First-principles data

potassium magnesium bismuth iodide (KMgBiI₆) (P312) was studied in r²SCAN, where its mean atomic volume equals 44.4 A^3/atom.
Within r2SCANh, Te₂O₃F₂ (P-1) is found to have a calculated band gap of 4.55 eV.
intermetallic Co₃Fe₃Cu₂ (Cmmm) was studied in HSE12s (remark: doubtful: the cell isn't fully relaxed), where its net magnetic moment μ equals 2.04 μ_B/atom.
C18H8N4O2 (C2/m) was studied in vdW-DF3-opt2, where its hole effective mass mh* harmonically averaged over directions equals 1.814 m_e.
Within mBJ, sodium chromium hydride (Na₃CrH₆) (C2/m) (-1.5% equibiaxial strain in (001)) is found to have a highest spin magnetic moment among all atomic sites of 2.847 μ_B and a median optical transition energy E_med of 8.471 eV.
tantalum niobium molybdenum phosphide (Ta₂Nb₂MoP₅) (P-6m2) (-2.25% axial strain along [11-20] at fixed cross-section) was studied in r²SCAN, where its DOS within ~0.4 eV of EF equals 0.279 states/eV per atom, its energy difference ΔE with respect to the unstrained lattice equals 8.175 meV atom⁻¹ and its axial stress under uniaxial loading (tensile positive) equals -7.454 GPa.
CsRbBr2F4 (R-3m) was studied in PBEsol (remark: without LO-TO splitting), where its top zone-centre optical mode equals 466 cm⁻¹.
silver copper iodide (AgCu₂I₄) (P-42m) ((110)-plane biaxial strain: +2%, cell clamped out of plane) was studied in r²SCAN, where its DOS within ~0.2 eV of EF equals 0.824 states/eV per atom, its energy difference ΔE with respect to the unstrained lattice equals 4.586 meV atom⁻¹ and its average in-plane stress (tensile positive) equals 1.047 GPa.
barium magnesium oxide (BaMg₂O₃) (Immm) was studied in HSE06, where its formation energy equals -2.72 eV/atom.
Pd4PtNi5 (C2/m) was studied in SevenNet-0 (machine-learned potential), where its mean atomic volume equals 13.3 A^3/atom.
Within LDA, ZrTeBrI (R3m) is found to have a formation energy of -0.83 eV/atom.
intermetallic MnFe₂Al₃ (Cmmm) was studied in PBEsol+DMFT, where its highest long-lived on-site d-electron moment in the paramagnetic (PM) phase equals 2.447 μ_B and its largest equal-time local magnetic moment of any d shell equals 2.830 μ_B.